compound; symmetry; case; functional; remark; result
Zn4Pd5Sc; P4/mmm; -; AM05; -; density of states within about 0.2 eV of the Fermi level 0.330 states/eV per atom
CaSrPbBaTe4; P2/m; -; TM; -; mean electron mass 0.39 m_e
CaWO4; P2/c; (010) surface, 17.3 Å film; DFT-PBEsol; -; electron affinity 3.67 eV
TaTiGe; I4/mmm; -; SCAN; -; density of states within about 0.4 eV of the Fermi level 0.579 states/eV per atom
AuCoS2; R-3m; -; MN15; -; "theoretical widest gap near the Fermi level 2.636 eV; theoretical gap between filled and empty levels 2.636 eV"
InClBr2; P1; 2D form, 2 layers; HSE06+D3; -; "mean distance to the nearest neighbour 2.612 Å; height between the outermost atoms 9.676 Å; mean spacing of the layers 6.510 Å"
La2AsSb; R-3m; -; MS-B86bl; doubtful: the average over energy may be far from the value at the Fermi level itself, and can even change the other way; density of states within about 0.4 eV of the Fermi level 0.167 states/eV per atom
Pd3Te4; Fd-3m; -; DFT-PBEsol; -; bulk modulus 87 GPa
AuFr4Br3; Cmmm; neutral V_Br center (site 2 of 2), 32-atom cell, from the pure elements; SCAN+rVV10; doubtful: it includes the strain energy of another functional's geometry; defect formation energy 4.27 eV
NiMgP; P4/nmm; (100) facet, 7.5 Å film; DFT-HSE06; -; density of states within about 0.2 eV of the Fermi level 0.372 states/eV per atom
Mn2NbTa3; P4/mmm; (110) facet, 8.7 Å film; DFT-PBEsol; -; work function 4.57 eV
Al2Pd4YCa; P-6m2; Ta_Y center, 1 in 4; DFT-r2SCAN; -; density of states within about 0.4 eV of the Fermi level 0.499 states/eV per atom